Computed values

(112)-oriented Au1 Pr1 Sb2 surface (P4/nmm), terminated by Sb over Pr2Au2Sb2; r²SCAN+rVV10; work function 4.31 eV
B1 Na3 P2 (P21/c), H_i; DD-RSH-CAM; transition level above valence band (+1/-1) 1.42 eV; transition level below conduction band (+1/-1) 1.85 eV
zinc-blende GaAs, v_Ga; r²SCAN with HSE06 band edges; unpaired electrons (charge -2) 1; unpaired electrons (charge -3) 0.00
SrGa2O4 (P21/c), (010) surface, ending in O over 2 O, from the bulk band edges; HSE06; electron affinity 3.47 eV
ordered Sr0.5Ca0.5O (I41/amd), Sr_Ca, at the defect's most favorable μ limit; r²SCAN with HSE06 band edges; formation energy with Fermi level in mid gap -0.01 eV
(110)-oriented Ag2 Al2 Se1 Te3 surface (C2), terminated by Te over Al, Te and Al, from the bulk band edges; HSE06; electron affinity 3.82 eV
Ta2O4.833Se0.167 (C2/c), statistically disordered mixed crystal; r2SCAN; formation energy -2.95 eV per atom
BP0.476As0.524O4 (I-4), statistically disordered mixed crystal; r2SCAN; volume 11.0 Å³ per atom